Simulation summary

Crystal & Space group & Case & Functional & Result \\
\hline
beta-thorium(IV) chloride & - & - & HSE06 hybrid DFT & computed direct gap E$_{g}$^dir 5.40 eV \\
Ni3Cr2O6 & C2/m & element: Cr & PBEsol+U+V (U and V by linear response) & largest atomic magnetic moment from PBEsol+U+V 2.58 Bohr magnetons \\
Na3ScCl6 & P21/c & - & DFT (PBE) & V/N 25 A^3/atom \\
Fe3Co4Ga & P4/mmm & - & r2SCAN meta-GGA & formation energy from the elements -0.2 eV/atom \\
Th$_{2}$AsCl$_{2}$ & R$\bar{3}$m, no. 166 & - & DFT (PBE) & V/N 31 A^3/atom \\
Sb6O13 & Imm2 & - & DFT (PBEsol) & crystallographic density D$_{x}$ 5.67 g/cm³ \\
Na2AgPb & Cmcm & - & r2SCAN meta-GGA & computed E$_{g}$ 0.0 eV \\
Mg3Pd & Pnma & - & DFT (PBE) & elastic shear modulus 19 GPa; modulus of elasticity 52 GPa \\